DFT results

When LiCeBe₂H₈ [P3̄, trigonal] is calculated with r2SCAN shifted to the HSE06 gap, the refractive index at long wavelengths is 1.84, the electronic permittivity is 3.38, the refractive index at 589 nm is 1.88, the birefringence at long wavelengths is 0.016, the birefringence at 589 nm is 0.025 and the Abbe number is 30.
When Co(SO4)2 [P1] is calculated with hybrid DFT (HSE06), the calculated least direct gap is 1.41 eV.